[PET-OMAD-S (machine-learned potential)] SrCa7N4H4 in R3m: atomic volume = 15.9 Å3/atom
[WC] Ru2RhPt intermetallic in P4mm, (110) facet, film 5.7 angstroms in thickness: mean density of states in a window of roughly ±0.2 eV centred on E_F = 1.418 states/eV per atom
[SevenNet-l3i5 (machine-learned potential)] gallium aluminum nitride (GaAlN2) in Cm, (010) facet, film 7.9 angstroms in thickness: γ_surf = 1.91 J/m^2
[DFT-PBEsol] ruthenium nickel boride (Ru2NiB2) in P4/mbm, cobalt substituting for ruthenium (Co(Ru)), 1 out of 16: substitution energy E_sub = 0.12 eV
[DFT-PBEsol] Ti5Pt3 in P-4m2, Au substituting for Pt (12-fold site), 1 in 12: mean density of states in a window of roughly ±0.4 eV centred on E_F = 0.915 states/eV per atom
[r2SCAN+D3(BJ)-ATM] gallium titanium oxide (Ga2Ti2O7) in P2_1/c: atomic volume = 12.4 Å3/atom
[DFT (r2SCAN)] lutetium scandium tantalum oxide (LuScTa2O8) in P2: average distance from Sc to its 6 nearest neighbors = 2.143 Å, average distance from Lu to its 6 nearest neighbors = 2.217 Å
[HISS] MgBiS2Br in C2/m, (100) surface, 6.3 Å film: valence band maximum below the vacuum level = 6.21 eV
[GW (G₀W₀@r2SCAN)] calcium bismuth tin oxide (CaBi2SnO6) in R3, nitrogen substituting for oxygen (N(O)) (4-fold site), 1 out of 18 (remark: doubtful: the cells may differ in a second way, such as a distortion that only some of them made, so their differences needn't come from the stated change): theoretical widest gap in the density of states around E_F = 2.108 eV, theoretical energy gap between occupied and unoccupied states = 2.108 eV
[DFT-PBEsol] Ag2Cr2SiS6 in C2/m, (010) facet, film 15.4 angstroms in thickness (remark: not the ground state): net magnetization = 0.55 μB/atom
[DFT-PBEsol] lanthanum aluminum germanide (LaAlGe) in P6_3/mmc, silicon substituting for aluminum (Si(Al)), 1 out of 12: mean density of states in a window of roughly ±0.4 eV centred on E_F = 0.425 states/eV per atom
[MS-B86bl] Ti2AlN in R3m, neutral Ti vacancy (site 2 of 2), 28-atom cell: mean density of states in a window of roughly ±0.4 eV centred on E_F = 0.440 states/eV per atom
[DFT (r2SCAN)] Ta2Nb3Ru5 in P2/m, neutral Ta vacancy, 30-atom cell: mean outward NN displacement Δr around the defect = 0.034 Å, largest host-atom relaxation distance = 0.350 Å
[HISS] Ti5Ru3 intermetallic in P4/mmm, (110) facet, film 10.8 angstroms in thickness: theoretical E_g = 0.00 eV
[PBEsol+SOC] vanadium molybdenum oxide (VMo2O8) in P-3m1: net magnetization = 0.09 μB/atom
[LAK] TaSiGe in Fmm2: mean density of states in a window of roughly ±0.4 eV centred on E_F = 0.251 states/eV per atom
[MGGAC] hafnium sulfide (HfS2) in R-3m, freestanding sheet, 4-layer-thick film: valence band maximum below the vacuum level = 7.10 eV
[DFT (r2SCAN)] calcium manganese phosphide (Ca5MnP4) in Cm, (010) facet, film 4.0 angstroms in thickness (remark: not the ground state): theoretical E_g = 1.19 eV
[DFT-PBEsol] Mg3In2Ga intermetallic in Cmmm, (010) facet, film 20.4 angstroms in thickness: γ_surf = 0.71 J/m^2
[hybrid DFT (HSE06)] PtAuAg2 in Pmm2, neutral Ag vacancy (next to 6 Ag, 2 Au and 4 Pt), 32-atom cell, from the pure elements (remark: doubtful: it includes the strain energy of another functional's geometry): formation energy = 1.11 eV
[DFT (r2SCAN)] Au3Sn2Sb2 in C2/m, Pd substituting for Au (7-fold site), 1 in 12: substitution energy E_sub = -0.68 eV
[DFT (r2SCAN)] BaRhIn2 intermetallic in Cmcm, (001) facet, film 8.0 angstroms in thickness: γ_surf = 0.83 J/m^2
[BLYP] 4H-ZnS: average electron effective mass = 0.18 m0; vs experimental value: ZnS (phase not stated): electron mass 0.28 m_e (at Γ)
[hybrid DFT (HSE06)] Cu3SbTe4 in Pmn2_1, (110) facet, film 11.1 angstroms in thickness: mean density of states in a window of roughly ±0.2 eV centred on E_F = 0.434 states/eV per atom
[MS1] Fe5Al8 intermetallic in I-43m: mean density of states in a window of roughly ±0.4 eV centred on E_F = 0.355 states/eV per atom, spin polarization near the Fermi level = -35.65 %, maximum spin magnetic moment on a single atom = 2.039 μ_B
[hybrid DFT (HSE06)] YMnCo4 intermetallic in F-43m, cadmium substituting for manganese (Cd(Mn)), 1 out of 4: substitution energy E_sub = -0.40 eV
[vdW-DF-cx] barium zirconium phosphide (BaZrP2) in R-3m: mean density of states in a window of roughly ±0.2 eV centred on E_F = 0.190 states/eV per atom, mean Fermi speed = 5.320 10⁵ m/s
[DFT (r2SCAN)] TiNbAl in P63/mmc: unit-cell parameter a = 4.607 Å, c lattice constant = 5.441 Å, calculated density = 5.571 g/cm^3, mean nearest-neighbor separation = 2.680 Å, minimum interatomic distance = 2.660 Å
[DFT (LDA)] titanium vanadium germanide (TiVGe) in P4/nmm, (001) facet, film 14.0 angstroms in thickness (remark: doubtful: it includes the strain energy of another functional's geometry): γ_surf = 2.21 J/m^2
[B1WC] sodium tantalum vanadium telluride (Na9TaV2Te12) in P3m1: theoretical E_g = 1.13 eV
[TM] Zr2InAl intermetallic in I-4m2, vanadium substituting for zirconium (site 1 of 2), 1 out of 18: mean density of states in a window of roughly ±0.4 eV centred on E_F = 0.627 states/eV per atom
[MS0] manganese silicide (Mn3Si) in Fm-3m: mean density of states in a window of roughly ±0.4 eV centred on E_F = 0.466 states/eV per atom, spin polarization near the Fermi level = -86.05 %, maximum spin magnetic moment on a single atom = 1.062 μ_B; vs experimental value: ordered moment 0.2 μB (Heusler type, for Mn, Mn II site, approximate)